Crystal & Space group & Method & Remark & Structural energy difference relative to the C2/m form [meV per atom] \\
\hline
hexagonal gallium(III) oxide & #194 & PBEsol & - & 68.41 \\
orthorhombic SSeSi & #65 & LDA & doubtful: it includes the strain energy of another functional's geometry & -3.42 \\
monoclinic indium(III) sulfide & #15 & HSE06 & doubtful: it includes the strain energy of another functional's geometry & 58.46 \\
tetragonal silver metaborate & #122 & LDA & doubtful: it includes the strain energy of another functional's geometry & 25.18 \\
orthorhombic lithium peroxide & #62 & PBEsol & - & -7.19 \\
cubic aluminum niobate & #216 & LDA & doubtful: it includes the strain energy of another functional's geometry & 195.1 \\